Calculated properties

compound & case & theory & remark & result \\
\hline
amorphous Si3N4 surface with 4.3 NH2 nm⁻² and 4.3 NH nm⁻² & tetrakis(dimethylamido)hafnium adsorbed on a full inhibitor layer of phenol (bound by phenol → C6H5O* + H*; 1.7 per nm²), less one molecule per cell,, 1.16 nm² cell, gas at 10 Pa & transition-state theory on r2SCAN+rVV10 & not checked against measurements; one patch of a glass that a learned potential made; the slab has a lower form; with estimated vibrations & log10 of the equilibrium fractional coverage by the intact molecule, ignoring reactions (250 °C) -8.1 \\
dimerized Si(100)-(2×1) slab bearing one NH2 per dimer along one side of the row and one H per dimer along the other & reaction N-H* + Hf(NEtMe)4 → N-Hf(NEtMe)3* + HNEtMe (Hf(NEtMe)4 = tetrakis(ethylmethylamido)hafnium), 1.18 nm² cell & r2SCAN+rVV10 & - & length of the new Hf-N bond in the product 2.04 Å \\
clean Mo(110) surface & reaction Si(NCO)4 → Si(NCO)3* + NCO* at a full inhibitor layer of butanethiol (bound by BuSH → C4H9S* + ½ H2; 5.9 per nm²), less one molecule per cell,, 1.54 nm² cell & r2SCAN+rVV10 & not checked against measurements; the inhibitors move aside, over an unknown barrier; the top may be a constrained point on the way into the layer & transition-state energy (relative to the separated reactants) 0.71 eV; shift of the transition-state energy by the inhibitor (inhibited less uninhibited surface, each at its best site) 4.91 eV \\
Ru(0001) with a (2×2) overlayer of 0.25 ML O in hcp hollow sites & reaction HfCl4 → HfCl3* + Cl* at a full inhibitor layer of butanethiol (bound by BuSH → C4H9S* + ½ H2; 5.7 per nm²), 1.76 nm² cell, gas at 10 Pa & transition-state theory on r2SCAN+rVV10 & not checked against measurements; the inhibitors move aside, over an unknown barrier; the top may be a constrained point on the way into the layer; with estimated vibrations & log10 of the prefactor of the reaction from the adsorbed state in s⁻¹ (250 °C) 12.3; log10 of the rate constant of the reaction from the adsorbed state in s⁻¹ (250 °C) -7.1 \\
AlN(0001), with NH2 on three in four of the top Al atoms and NH3 on the rest, carrying the product of N-H* + Ru(cymene)(chd) → N-Ru(cymene)(chd·H)* & reaction Ru(cymene)(chd·H)* + H2 → Ru(chd·H)(H2)* + cymene (with the co-reactant's H-H bond parted), 1.00 nm² cell & r2SCAN+rVV10 & not checked against measurements; a lower path may exist; crowded by its periodic images; the ligand could probably leave far faster unaided; the polar slab has an unscreened field; the precursor's own reaction is doubtful; the reference surface relaxed to a lower form & transition-state energy (relative to the separated reactants) 0.06 eV \\
methylated amorphous SiO2 (a model of SiOCH), with 2.8 Si-CH3 and 1.4 OH per nm², carrying the product of O-H* + CoCp2 → O-Co(C5H5)* + CpH & reaction Co(C5H5)* + H2 → CoH(C5H5)* + H* (with that H on an atom that held the fragment), 1.45 nm² cell, gas at 10 Pa & transition-state theory on HSE06-D3(BJ)//r2SCAN+rVV10 & not checked against measurements; a spin crossing wasn't calculated; one patch of a glass that a learned potential made; the precursor's own reaction is doubtful; the slab may have a lower form; with estimated vibrations & log10 of the rate constant of the reaction from the adsorbed state in s⁻¹ (250 °C) 6.7 \\
amorphous HfO2 with 6.7 OH/nm² & tetrakis(dimethylamido)hafnium adsorbed on a full inhibitor layer of benzotriazole (bound by benzotriazole + OH* → C6H4N3* + H2O; 4.2 per nm²), less one molecule per cell,, 1.19 nm² cell & optB88-vdW//r2SCAN+rVV10 & not checked against measurements; one patch of a glass that a learned potential made & molecular adsorption energy (negative if bound) -1.05 eV \\
bare W(110) & tris(methylcyclopentadienyl)yttrium adsorbed, 1.13 nm² cell & r2SCAN+rVV10 & crowded by its periodic images; the adsorbed molecule has a nearly broken bond & molecular adsorption energy (negative if bound) -3.92 eV \\
Si0.5Ge0.5(100), with OH on each dimer's Si and H on its Ge, on alternate sides of the row & reaction Ge-H* + MoOCl4 → Ge-(MoOCl4·H)*, 1.22 nm² cell, gas at 10 Pa & transition-state theory on rev-vdW-DF2//r2SCAN+rVV10 & this method missed its lab check on sticking probabilities; an electron probably moves on adsorption; one random arrangement of the alloy; with estimated vibrations & log10 of the rate constant of the reaction from the adsorbed state in s⁻¹ (250 °C) 1.2 \\
TiN(111) with the next layer's N sites all occupied by O, H on one in three O, and the product of WCl5 reacting at O-H* to give O-WCl4* and HCl & H2 adsorbed, 0.93 nm² cell & RPBE//r2SCAN+rVV10 & not checked against measurements; the precursor's own reaction is doubtful & molecular adsorption energy (negative if bound) 0.32 eV \\
amorphous WO3 with 4.1 OH/nm² (model of the native oxide on W) & reaction O-H* + Ru(EtCp)(dmpd) → O-Ru(dmpd)* + EtCpH (Ru(EtCp)(dmpd) = (2,4-dimethylpentadienyl)(ethylcyclopentadienyl)ruthenium), 1.46 nm² cell & HSE06-D3(BJ)//r2SCAN+rVV10 & r2SCAN+rVV10 missed its lab check on barriers; one patch of a glass that a learned potential made & activation barrier (from the adsorbed state) 0.84 eV; transition-state energy (relative to the separated reactants) -0.35 eV \\
bare Cu(100) & reaction Ru(EtCp)2 → C14H17Ru* + H* (by C-H scission; Ru(EtCp)2 = bis(ethylcyclopentadienyl)ruthenium) at a full inhibitor layer of aniline (bound by aniline → C6H6N* + ½ H2; 3.9 per nm²), less one molecule per cell,, 1.01 nm² cell, gas at 10 Pa & transition-state theory on rev-vdW-DF2//r2SCAN+rVV10 & not checked against measurements; the inhibitors move aside, over an unknown barrier; with estimated vibrations & log10 of the reverse rate constant in s⁻¹ (250 °C) 6.7; log10 of the reaction probability per collision (250 °C) -10.8 \\